DFT results

Task: estimate the HISS result for near-interfacial O-site C in a heterostructure of amorphous Al$_2$O$_3$ on bixbyite-phase In$_2$O$_3$(001) (at a depth of 6.2 Å from interface 1 in bixbyite In$_2$O$_3$) (remark: one site in one model; a nearby site is lower; a lower state of another sort isn't counted; includes a wider rearrangement of the stack; an unsure charge correction; the same calculation in HSE06 missed its lab check).
Answer: thermodynamic charge transition level ε(+4/+2) above the valence-band maximum of bixbyite In$_2$O$_3$ 2.96 eV